Simulation summary

NbAs2 [C2/m, #12] (relaxed from C2) was studied in PET-OMat-S (machine-learned potential), where its Voigt–Reuss–Hill shear modulus equals 69.95 GPa, its Hill-averaged Young's modulus equals 173.2 GPa, its total energy with respect to the C2/m structure equals 0.00 meV per atom, its isotropic Poisson ratio (VRH) equals 0.238, its longitudinal sound velocity v_l (polycrystalline) equals 5.303 km/s and its transverse sound velocity v_t of the polycrystalline aggregate equals 3.111 km/s.
Within PET-OMat-S (machine-learned potential), WTiNb2O8 [Cm, #8] is found to have a Voigt–Reuss–Hill shear modulus of 50.83 GPa, a Hill-averaged Young's modulus of 137.0 GPa, an isotropic Poisson ratio (VRH) of 0.348, a longitudinal sound velocity v_l (polycrystalline) of 6.283 km/s, a transverse sound velocity v_t of the polycrystalline aggregate of 3.034 km/s and an elastic Debye temperature θ_D of 424.6 K.
Within MACE-MPA-0 (machine-learned potential), Ti3Cu5 [Cmmm, #65] is found to have a Voigt–Reuss–Hill shear modulus of 31.14 GPa, a Hill-averaged Young's modulus of 86.37 GPa, an isotropic Poisson ratio (VRH) of 0.387, a longitudinal sound velocity v_l (polycrystalline) of 4.974 km/s, a transverse sound velocity v_t of the polycrystalline aggregate of 2.137 km/s and an elastic Debye temperature θ_D of 298.0 K.
Si3As4 [P-43m, #215] was studied in DFT (r2SCAN), where its Voigt–Reuss–Hill shear modulus equals 46.52 GPa, its Hill-averaged Young's modulus equals 113.0 GPa, its stiffness matrix element C11 equals 111.0 GPa, its stiffness matrix element C12 equals 43.63 GPa and its stiffness matrix element C44 equals 57.73 GPa.